Calculated properties

When As on Si's site next to Ge on Si's site in α-quartz SiO2 (P3221) (charge 0, spin 1/2, about C1 symmetry, nucleus: O with 1 Si at 1.62 Å and 1 As at 1.74 Å, 1.74 Å from the atom with the most spin) is calculated with HSE (remark: this charge is never the stable one), the Np↑ − Np↓ in the atom's PAW sphere is 0.017 electrons.